DFT results

PBEsol gives orthorhombic BaSrHfPbO$_6$ (space group Pmm2, no. 25) a calculated energy band gap of 1.34 eV.